{"compound": "FePt₄Zn", "space_group": "P4/mmm", "method": "PBEsol", "remark": "without LO-TO splitting", "highest-frequency Γ mode without LO–TO splitting [cm-1]": 259}
{"compound": "TaPtCu2", "space_group": "Pmmn", "method": "r2SCAN", "theoretical density [g/cm3]": 14.86, "mean nearest-neighbour distance [Å]": 2.619, "cell length a [Å]": 4.449, "unit cell dimension b [Å]": 5.483, "cell length c [Å]": 4.610, "avg. NN distance at the Pt site (12 neighbors) [Å]": 2.711}
{"compound": "Ni₂AuAgSn₄", "space_group": "P2/m", "method": "PET-OMat-S (machine-learned potential)", "cell volume per atom [A^3/atom]": 20.3}
{"compound": "CaPuO4", "space_group": "R-3m", "method": "PBEsol", "Hill-averaged shear modulus GH [GPa]": 47.64, "Hill-averaged Young's modulus [GPa]": 128.9, "C11 [GPa]": 200.1, "C12 [GPa]": 148.2, "C13 [GPa]": 99.41, "C33 [GPa]": 226.6}
{"compound": "Pb₂Cd₂SSe₃", "space_group": "P3m1", "method": "r2SCAN", "effective mass of electrons [m0]": 0.38}
{"compound": "Mg₄NiPtS₈", "space_group": "C2/m", "system": "uniaxially strained by -0.8% along [100]", "method": "r2SCAN", "strain energy Es [meV per atom]": 0.321, "stress along the uniaxial loading direction (positive for tension) [GPa]": -0.632}
{"compound": "ordered NiSi₀.₂₅Ge₀.₇₅", "space_group": "Pm", "system": "(010) plane strained biaxially by +3%, remaining dimensions unchanged", "method": "LDA", "DOS within ~0.2 eV of EF [states/eV per atom]": 0.295, "average in-plane stress (σxx + σyy)/2 (tensile > 0) [GPa]": 9.835}
{"compound": "Ti₂TaMoRh₂", "space_group": "P4mm", "method": "PBEsol", "remark": "without LO-TO splitting", "highest-frequency Γ mode without LO–TO splitting [cm-1]": 265}